Simulation summary

monoclinic hafnium oxide, niobium-carbon pair (NbHf–CO), charge 0, spin 1/2, on the O site with 4 Hf at a mean 2.20 Å, about C1 symmetry, nucleus: Nb with 6 O at 1.95 to 2.30 Å and 1 C at 2.00 Å, part of the defect, 2.0 Å from the atom with the most spin | PBEsol on HSE06 geometries (remark: transition-metal guests' couplings missed their lab check; this charge is never the stable one) | ⁹³Nb Fermi contact hyperfine coupling a_iso: -29.2 MHz | anisotropic hyperfine constant b of ⁹³Nb (A∥ = a + 2b): 6.19 MHz
monoclinic ZrO2 (P21/c), Mg on Zr's site next to Nb on Zr's site, charge -2, spin 1/2, about C1 symmetry, nucleus: Nb with 7 O at 1.99 to 2.28 Å, part of the defect and with the most spin | r2SCAN on HSE06 geometries (remark: transition-metal guests' couplings missed their lab check; much of the isotropic part may be the PAW potential's error; the PAW potential put a test molecule's isotropic part far off; the orbital term is left out, and may be large; in a test radical the isotropic part was over 25% off the all-electron value) | ⁹³Nb Fermi contact hyperfine coupling a_iso: -257 MHz